When the elementary step cyclo[CCHCH(O)CHCH]* → cyclo[CCCH(O)CHCH]* + H* on the Ru(101̄1) surface is calculated with r2SCAN+rVV10//rev-vdW-DF2 (remark: the same calculation in rev-vdW-DF2 missed its lab check), the forward activation barrier from the adsorbed reactant is 0.88 eV.
When *Si₂H₆ → *SiH₃SiH₂ + *H on Mo(110) predosed with fluorine to 10.7 atoms nm⁻² (in-plane cell area 1.12 nm²) is calculated with RPBE//rev-vdW-DF2 (remark: the layer rearranges into a higher form than its reference, and a lower one may exist; an adsorbed state may be short-lived; it may split as it lands; the layer has a lower arrangement that the search missed; the reactant is unbound in this method, so this means little), the forward activation barrier from the adsorbed reactant is 0.15 eV.
When the dissociation step *CCHCHCHCCHCHC → *CCHCHCHC + *CHCHC on the (111) facet of Rh is calculated with r2SCAN+rVV10//rev-vdW-DF2 (remark: the same calculation in rev-vdW-DF2 missed its lab check; the slab's lower magnetic state isn't used), the forward activation barrier from the adsorbed reactant is 1.37 eV.